Q: What does r²SCAN give for CaH2P4O12 in P21/c (at 300 K)?
A: The four-phonon share of heat-carrying phonon scattering in per cent is 8 and the coherences' conductivity κ_C as a percentage of total lattice thermal conductivity is 16.

Q: What does r²SCAN give for Ga2TiO5 in C2/c (at 300 K)?
A: The four-phonon share of heat-carrying phonon scattering in per cent is 24 and the coherences' conductivity κ_C as a percentage of total lattice thermal conductivity is 33.

Task: estimate the r²SCAN result for RbHB2P2O9 in P21/c (at 300 K).
Answer: four-phonon share of heat-carrying phonon scattering in per cent 10 and coherences' conductivity κ_C as a percentage of total lattice thermal conductivity 37

Task: estimate the r²SCAN result for CuF3 (copper(III) fluoride) in Im-3 (at 600 K).
Answer: four-phonon share of heat-carrying phonon scattering in per cent 14 and coherences' conductivity κ_C as a percentage of total lattice thermal conductivity 17

Task: estimate the r²SCAN result for Na2SrMg(PO4)2 in C2/c (at 300 K).
Answer: four-phonon share of heat-carrying phonon scattering in per cent 19

Task: estimate the r²SCAN result for KVO2(SO4) in P212121 (at 300 K).
Answer: four-phonon share of heat-carrying phonon scattering in per cent 9 and coherences' conductivity κ_C as a percentage of total lattice thermal conductivity 30

Task: estimate the r²SCAN result for skutterudite iridium triarsenide (at 600 K).
Answer: four-phonon share of heat-carrying phonon scattering in per cent 4

Q: What does r²SCAN give for high-temperature barium metasilicate (at 300 K)?
A: The four-phonon share of heat-carrying phonon scattering in per cent is 10 and the coherences' conductivity κ_C as a percentage of total lattice thermal conductivity is 20.

Task: estimate the r2SCAN+U result for quadruple perovskite CaCu3Mn4O12 (at 300 K).
Answer: four-phonon share of heat-carrying phonon scattering in per cent 5

Q: What does r²SCAN give for KAlP4O12 in C2/m (at 300 K)?
A: The four-phonon share of heat-carrying phonon scattering in per cent is 11 and the coherences' conductivity κ_C as a percentage of total lattice thermal conductivity is 23.

Task: estimate the r²SCAN result for NaHgPO4 in Cmcm (at 300 K).
Answer: four-phonon share of heat-carrying phonon scattering in per cent 15 and coherences' conductivity κ_C as a percentage of total lattice thermal conductivity 9

Task: estimate the r2SCAN+U result for Mn2(SO4)3 (manganese(III) sulfate) in R-3 (at 300 K).
Answer: four-phonon share of heat-carrying phonon scattering in per cent 10 and coherences' conductivity κ_C as a percentage of total lattice thermal conductivity 17

Task: estimate the r²SCAN result for CsPbPO4 in Pnma (at 300 K).
Answer: four-phonon share of heat-carrying phonon scattering in per cent 18 and coherences' conductivity κ_C as a percentage of total lattice thermal conductivity 29

Task: estimate the r2SCAN+rVV10 result for Ni(SCN)2 (nickel thiocyanate) in C2/m (at 300 K).
Answer: four-phonon share of heat-carrying phonon scattering in per cent 12 and coherences' conductivity κ_C as a percentage of total lattice thermal conductivity 1

Task: estimate the r2SCAN+U result for Fr2SrV4O12 in P4/mmm (at 300 K).
Answer: four-phonon share of heat-carrying phonon scattering in per cent 14 and coherences' conductivity κ_C as a percentage of total lattice thermal conductivity 20

Q: What does r²SCAN give for RbIn(SeO4)2 in R-3 (at 300 K)?
A: The four-phonon share of heat-carrying phonon scattering in per cent is 15 and the coherences' conductivity κ_C as a percentage of total lattice thermal conductivity is 19.

Q: What does r²SCAN give for Na5Y4Si4O16F in I-4 (at 300 K)?
A: The four-phonon share of heat-carrying phonon scattering in per cent is 19.

Q: What does r²SCAN give for Sr2PtH6 in Cmce (at 300 K)?
A: The four-phonon share of heat-carrying phonon scattering in per cent is 16 and the coherences' conductivity κ_C as a percentage of total lattice thermal conductivity is 9.

Q: What does r2SCAN+rVV10 give for K2NaBP2 in C2/m (at 300 K)?
A: The four-phonon share of heat-carrying phonon scattering in per cent is 11 and the coherences' conductivity κ_C as a percentage of total lattice thermal conductivity is 18.

Task: estimate the r²SCAN result for orthorhombic lanthanum hydroxycarbonate in P212121 (at 300 K).
Answer: four-phonon share of heat-carrying phonon scattering in per cent 8 and coherences' conductivity κ_C as a percentage of total lattice thermal conductivity 13

Task: estimate the r2SCAN+U result for BiMn2O2(PO4) in Pnma (at 300 K).
Answer: four-phonon share of heat-carrying phonon scattering in per cent 13 and coherences' conductivity κ_C as a percentage of total lattice thermal conductivity 25

Task: estimate the r²SCAN result for Gd2O3 in Ia-3 (at 300 K).
Answer: four-phonon share of heat-carrying phonon scattering in per cent 2 and coherences' conductivity κ_C as a percentage of total lattice thermal conductivity 7

Task: estimate the r²SCAN result for NaHF2 (sodium bifluoride) in Pnnm (at 300 K).
Answer: four-phonon share of heat-carrying phonon scattering in per cent 22

Q: What does r²SCAN give for Rb4CuSi2O7 in P-1 (at 300 K)?
A: The four-phonon share of heat-carrying phonon scattering in per cent is 15 and the coherences' conductivity κ_C as a percentage of total lattice thermal conductivity is 18.